First-principles data

| crystal | space group | system | functional | surface energy [J/m2] |
|---|---|---|---|---|
| PrAg2Al3 | P6/mmm | (30-31) surface | r²SCAN | 1.2 |